First-principles data

At the PET-OMat-S (machine-learned potential) level, PtCuSn₂ in P-3m1, no. 164 shows a ΔE_f of -0.3 eV per atom.

At the MACE-MPA-0 (machine-learned potential) level, IrCuAl4 in P4/mmm shows a ΔE_f of -0.4 eV per atom.